Computed values

According to r2SCAN on HSE06 geometries, C substituting for N complexed with C substituting for N in c-boron nitride (charge -1, spin 1/2, about C2v symmetry, nucleus: B with 3 N at 1.56 to 1.59 Å and 1 C at 1.61 Å, 1.61 Å from the atom with the most spin, mean of 2 alike) has a C_Q(¹¹B) of -0.94 MHz and a ∫(ρ↑ − ρ↓) dV over the atom's Voronoi cell of 0.066 electrons.